rev-vdW-DF2 gives trigonal Mg2SeCl2 [P-3m1] an elastic constant C33 of 34.17 GPa, an elastic constant C44 of 7.87 GPa and a VRH Poisson's ratio of 0.261.
PBEsol predicts that Rb2Na2SeTe [P4mm] has an elastic constant C33 of 29.70 GPa, an elastic constant C44 of 9.14 GPa, a VRH Poisson's ratio of 0.275, an aggregate compressional wave velocity VP of 3.043 km s⁻¹, a polycrystalline shear wave velocity of 1.695 km s⁻¹ and a θD from the mean sound velocity of 174.8 K.
PBEsol gives tetragonal BaCoCuP2 [I-4m2] an elastic constant C33 of 107.8 GPa, an elastic constant C44 of 51.73 GPa, a VRH Poisson's ratio of 0.282, an aggregate compressional wave velocity VP of 4.793 km s⁻¹, a polycrystalline shear wave velocity of 2.640 km s⁻¹ and a θD from the mean sound velocity of 334.9 K.
PBEsol predicts that tetragonal SrMgSF2 [P4mm] has an elastic constant C33 of 54.36 GPa, an elastic constant C44 of 23.87 GPa, a VRH Poisson's ratio of 0.313, an aggregate compressional wave velocity VP of 5.274 km s⁻¹, a polycrystalline shear wave velocity of 2.753 km s⁻¹ and a θD from the mean sound velocity of 355.1 K.
PBEsol predicts that tetragonal Sr4CoAu [P4/mmm] has an elastic constant C33 of 66.89 GPa, an elastic constant C44 of 1.69 GPa, a maximum local spin moment of 0.085 μ_B, a VRH Poisson's ratio of 0.362 and a spin polarisation near the Fermi level of -63.11 %.
PBEsol gives rhombohedral KSc2NbO6 [R3] an elastic constant C33 of 206.4 GPa, an elastic constant C44 of 49.53 GPa, a VRH Poisson's ratio of 0.307, an aggregate compressional wave velocity VP of 7.130 km s⁻¹, a polycrystalline shear wave velocity of 3.764 km s⁻¹ and a θD from the mean sound velocity of 537.9 K.
PBEsol gives tetragonal InO [I4/mmm] an elastic constant C33 of 168.7 GPa, an elastic constant C44 of 22.13 GPa and a VRH Poisson's ratio of 0.380.
PBEsol predicts that tetragonal Zn3S2Te [I-4m2] has an elastic constant C33 of 88.31 GPa, an elastic constant C44 of 38.14 GPa, a VRH Poisson's ratio of 0.310, an aggregate compressional wave velocity VP of 4.654 km s⁻¹, a polycrystalline shear wave velocity of 2.444 km s⁻¹ and a θD from the mean sound velocity of 290.7 K.
PBEsol predicts that KLiWO4 [I-4] has an elastic constant C33 of 19.40 GPa, an elastic constant C44 of 10.35 GPa, a VRH Poisson's ratio of 0.238, an aggregate compressional wave velocity VP of 3.000 km s⁻¹, a polycrystalline shear wave velocity of 1.759 km s⁻¹ and a θD from the mean sound velocity of 225.5 K.
PBEsol predicts that hexagonal HfNi6Sn [P-6m2] has an elastic constant C33 of 345.3 GPa, an elastic constant C44 of 59.26 GPa, a VRH Poisson's ratio of 0.338, an aggregate compressional wave velocity VP of 5.186 km s⁻¹, a polycrystalline shear wave velocity of 2.567 km s⁻¹ and a θD from the mean sound velocity of 370.4 K.
HSE06 gives tetragonal Mg2NbZn3 [P4/mmm] an elastic constant C33 of 86.90 GPa, an elastic constant C44 of 56.50 GPa, a VRH Poisson's ratio of 0.285, an aggregate compressional wave velocity VP of 4.751 km s⁻¹, a polycrystalline shear wave velocity of 2.606 km s⁻¹ and a θD from the mean sound velocity of 336.4 K.
PBEsol predicts that trigonal AuGa4AlSb6 [P3m1] has an elastic constant C33 of 89.50 GPa, an elastic constant C44 of 14.51 GPa, a VRH Poisson's ratio of 0.349, an aggregate compressional wave velocity VP of 3.627 km s⁻¹, a polycrystalline shear wave velocity of 1.746 km s⁻¹ and a θD from the mean sound velocity of 191.1 K.
PBEsol predicts that rhombohedral Nb2W5 [R-3m] has an elastic constant C33 of 424.1 GPa, an elastic constant C44 of 133.7 GPa, a VRH Poisson's ratio of 0.308, an aggregate compressional wave velocity VP of 5.230 km s⁻¹, a polycrystalline shear wave velocity of 2.753 km s⁻¹ and a θD from the mean sound velocity of 362.7 K.
PBEsol gives tetragonal ordered CdSn0.5Si0.5P2 [I-42m] an elastic constant C33 of 110.3 GPa, an elastic constant C44 of 43.15 GPa, a VRH Poisson's ratio of 0.304, an aggregate compressional wave velocity VP of 5.092 km s⁻¹, a polycrystalline shear wave velocity of 2.701 km s⁻¹ and a θD from the mean sound velocity of 316.6 K.
BEEF-vdW predicts that trigonal Ir2In3 [P-3m1] has an elastic constant C33 of 222.8 GPa, an elastic constant C44 of 40.73 GPa, a VRH Poisson's ratio of 0.335, an aggregate compressional wave velocity VP of 3.908 km s⁻¹, a polycrystalline shear wave velocity of 1.945 km s⁻¹ and a θD from the mean sound velocity of 238.1 K.
PBEsol predicts that tetragonal ordered Sn0.2Si0.8C [I-4m2] has an elastic constant C33 of 339.6 GPa, an elastic constant C44 of 192.1 GPa, a VRH Poisson's ratio of 0.195, a theoretical Vickers hardness (Hv, empirical model) of 23.32 GPa, an aggregate compressional wave velocity VP of 9.771 km s⁻¹ and a polycrystalline shear wave velocity of 6.013 km s⁻¹.